Calculated properties

formula & space group & case & method & result \\
\hline
tetragonal HfPdCu & I4mm, #107 & (110) face, 9.5 Å thin film & HISS & calculated energy gap 0.00 eV \\
monoclinic indium vanadate & C2/m, #12 & Zr substituting for In (Zr_{In}) (site 2 of 2), substituted fraction x = 1/4 & r2SCAN & substitutional energy -4.46 eV \\